DFT results

| formula | case | method | remark | Mg-As distance to the leaving ligand in the reactant [Å] | total Wiberg-Mayer bond order to the leaving ligand | Bader charge on the leaving ligand in the reactant [e] | electronic dissociation energy to unrelaxed fragments [kJ/mol] |
|---|---|---|---|---|---|---|---|
| gas-phase reaction Mg(acac)2(AsH3) → Mg(acac)2 + AsH3 | acac: acetylacetonato | PBE0-D3(BJ) | a ligand is only loosely held | 3.837 | 0.00 | 0.00 | 19 |